With HSE, we obtain for the point defect Pd(Rh) (next to 6 Rh and 6 Ru) in Ru3RhPt (space group P3m1, No. 156) (16.7% Pd) a near-Fermi-level density of states (DOS, window half-width ≈ 0.4 eV) of 0.787 states/eV per atom.
Calculations on the point defect Re(Au) in purple plague (AuAl2) (space group Fm-3m, No. 225) (1 in 16) with LDA (remark: doubtful) yield a near-Fermi-level density of states (DOS, window half-width ≈ 0.4 eV) of 0.378 states/eV per atom.
With BEEF-vdW, we obtain for the point defect Sc(Ta) (site 3 of 3) in Ta5W3 (space group P4/mmm, No. 123) (1 in 20) a near-Fermi-level density of states (DOS, window half-width ≈ 0.4 eV) of 1.009 states/eV per atom.
With GGA-PBEsol, we obtain for the point defect Cr(W) in WTi2SiC4 (space group P3m1, No. 156) (1 in 4) (remark: doubtful: the average over energy may be far from the value at the Fermi level itself, and can even change the other way) a near-Fermi-level density of states (DOS, window half-width ≈ 0.4 eV) of 0.281 states/eV per atom and a DOS spin polarization near EF of 9.19 %.
With SOGGA, we obtain for the point defect Mg(Zn) (10-fold site) in ZrCu2Zn10 (space group P-1, No. 2) (1 in 20) a near-Fermi-level density of states (DOS, window half-width ≈ 0.4 eV) of 0.300 states/eV per atom.
With r²SCAN, we obtain for the point defect Mg(Ti) in TiAu2 (space group I4/mmm, No. 139) (20% Mg) a near-Fermi-level density of states (DOS, window half-width ≈ 0.4 eV) of 0.473 states/eV per atom, a net spin magnetisation per cell of 0.000 Bohr magnetons and a largest atomic spin magnetic moment of 0.000 Bohr magnetons.
With TASK, we obtain for Hf3Ti2Se8Te2 (space group Cm, No. 8) a near-Fermi-level density of states (DOS, window half-width ≈ 0.4 eV) of 0.226 states/eV per atom.
Calculations on Al substituting for Sn in Sc2Pt3Sn (space group P-3m1) (1 in 6) with GGA-PBEsol yield a near-Fermi-level density of states (DOS, window half-width ≈ 0.4 eV) of 0.481 states/eV per atom.